Calculated properties

r2SCAN+U+rVV10 predicts that AgFeBr4 (P-42c) has an electron effective mass m* of 18.00 mₑ.
r2SCAN+rVV10 predicts that AlCd2NaSe4 (I-42m, No. 121) has an electron effective mass m* of 0.18 mₑ.
r2SCAN+rVV10 gives SnTl2CdPo4 (I-42m, No. 121) an electron effective mass m* of 0.15 mₑ.
r²SCAN predicts that InCuBaS3 (Cmcm, No. 63) has an electron effective mass m* of 0.31 mₑ.
r2SCAN+rVV10 predicts that C13H19ClO3 (P21, No. 4) has an electron effective mass m* of 38.00 mₑ.
r2SCAN+rVV10 predicts that Tl2DyBiS4 (P2/m) has an electron effective mass m* of 0.26 mₑ.
r2SCAN+rVV10 predicts that BaK6Cl8 (Fm-3m, No. 225) has an electron effective mass m* of 0.46 mₑ.
r2SCAN+rVV10 predicts that Cs5TcO4F2 (Amm2) has an electron effective mass m* of 0.70 mₑ.
r²SCAN gives Ta2MgO6 (P321, No. 150) an electron effective mass m* of 2.30 mₑ.
r2SCAN+rVV10 predicts that Au2NaRb3Sb2 (Pm, No. 6) has an electron effective mass m* of 0.36 mₑ.
r²SCAN predicts that RhNa6F12 (P-1, No. 2) has an electron effective mass m* of 24.00 mₑ.
r2SCAN+rVV10 gives C4H6N3NaO6 (P21/c, No. 14) an electron effective mass m* of 7.20 mₑ.
r²SCAN gives AgRb3O3 (P-1, No. 2) an electron effective mass m* of 14.00 mₑ.
r2SCAN+rVV10 predicts that C12H8ClNO5S (P-1, No. 2) has an electron effective mass m* of 5.70 mₑ.
r²SCAN predicts that KErO2 (R-3m) has an electron effective mass m* of 0.66 mₑ.
r2SCAN+rVV10 predicts that C8H11Cl2O2PPd (P-1, No. 2) has an electron effective mass m* of 21.00 mₑ.
r²SCAN predicts that T′-Nd2CuO4 (I4/mmm) has an electron effective mass m* of 0.81 mₑ.
r2SCAN+U+rVV10 predicts that NiCl3 (P312, No. 149) has an electron effective mass m* of 9.30 mₑ.
r2SCAN+rVV10 predicts that C9H3N3 (P21, No. 4) has an electron effective mass m* of 2.30 mₑ.
r2SCAN+rVV10 gives AgGaP2S6 (C2) an electron effective mass m* of 0.42 mₑ.
r2SCAN+rVV10 predicts that MnPbBaS3 (Cmcm, No. 63) has an electron effective mass m* of 0.86 mₑ.
r2SCAN+rVV10 predicts that ScAsS3 (Pnma, No. 62) has an electron effective mass m* of 0.53 mₑ.
r²SCAN gives AlSrNaH6 (F-43m, No. 216) an electron effective mass m* of 0.55 mₑ.
r²SCAN predicts that La2AgF8 (C2/m) has an electron effective mass m* of 12.00 mₑ.